Simulation summary

Formula & System & Functional & Remark & Result \\
\hline
amorphous HfO2 with 6.7×10¹⁴ OH/cm² & HfCl4 adsorbed on a full inhibitor layer of phenylphosphonic acid (bound by PhPO3H2 + OH* → PC6H5O3* + H* + H2O; 3.3 per nm²), 1.19 nm² cell, gas at 10 Pa & transition-state theory on r2SCAN+rVV10 & not checked against measurements; it binds more strongly between the inhibitors; one patch of a glass that a learned potential made; rates may be too high at low temperature; with estimated vibrations & log10 of the equilibrium fractional coverage by the intact molecule at 250 °C, ignoring reactions -4.2 \\
clean Cu(111) surface & reaction CoCp(CO)2 → Co(C5H5)(CO)* + CO* (CoCp(CO)2 = dicarbonyl(cyclopentadienyl)cobalt), 0.88 nm² cell & RPBE//r2SCAN+rVV10 & r2SCAN+rVV10 missed its lab check on barriers; a structure isn't fully relaxed & surface reaction barrier starting from the adsorbed state 0.34 eV; transition-state energy relative to the separated reactants 1.01 eV \\
clean W(110) surface & reaction HfCp2Cl2 → Hf(C5H5)2Cl* + Cl* (HfCp2Cl2 = dichlorobis(cyclopentadienyl)hafnium) at a full inhibitor layer of butanethiol (bound by BuSH → C4H9S* + ½ H2; 6.1 per nm²), 1.48 nm² cell & rev-vdW-DF2//r2SCAN+rVV10 & not checked against measurements; a structure isn't fully relaxed; a surface atom is drawn up, over an unknown barrier; from a constrained structure, not a true saddle; its electronic state is in doubt & transition-state energy relative to the separated reactants 7.45 eV; surface reaction barrier starting from the adsorbed state 7.79 eV \\
clean Ru(0001) surface & full inhibitor layer of pinacolborane (bound by HBpin → BC6H12O2* + ½ H2), 1.57 nm² cell, 2.5 molecules per nm² & r2SCAN+rVV10 & - & average Bader charge on each molecule's largest adsorbed fragment -0.17 e \\